DFT results

crystal; space group; case; functional; remark; result; measured
rutile (O₂Ti); -; at 3 GPa; PW91; doubtful; electron effective mass 0.88 m_0; O2Ti (anatase, I41/amd) at ambient pressure: electron mass = 1 m_e (approximate)
WCu intermetallic; P4/nmm, No. 129; +0.8% biaxial strain in the (100) plane; PET-MAD-S 1.6 (machine-learned potential); -; "strain energy 1.575 meV/atom; avg. in-plane stress (+ = tension) 2.216 GPa"; -